monoclinic ordered GaP0.25As0.5Sb0.25 [Pm], neutral Sb_{As} defect (site 1 of 2), supercell of 32 atoms / optB86b-vdW (remark: doubtful: the k-points may have missed a band edge, or a crossing of bands) / calculated gap between filled and empty levels: 0.039 eV
β-lead dioxide, Cl_{O} defect, sublattice concentration 1/16 / r²SCAN / calculated gap between filled and empty levels: 0.000 eV
In8TeS2Se5 [P3m1], Cl substituting for S (site 1 of 2), 1 in 6 / rVV10 / calculated gap between filled and empty levels: 0.000 eV
In5GaP3As3 [Pm], neutral Ga-on-P antisite (site 2 of 3), 24-atom cell / HSE / calculated gap between filled and empty levels: 0.000 eV
Cu2HgSnS2Se2 [C2], Cl substituting for S, 1 in 8 / GGA-PBEsol / calculated gap between filled and empty levels: 0.000 eV
Mg2V2O7 [P-1], As substituting for O (site 2 of 7), 3.57% As / revM11 / calculated gap between filled and empty levels: 7.367 eV / net spin moment of the cell: 3 μB / largest spin moment on one atom: 1.102 μB
Nb3TeCl7, neutral V_{Cl} defect (site 3 of 3) in a sheet, supercell of 33 atoms / DFT-LDA / calculated gap between filled and empty levels: 0.136 eV
Cd5Se3Te2 [Cm], P substituting for Te (site 1 of 2), 1 in 6 / HSE / calculated gap between filled and empty levels: 0.000 eV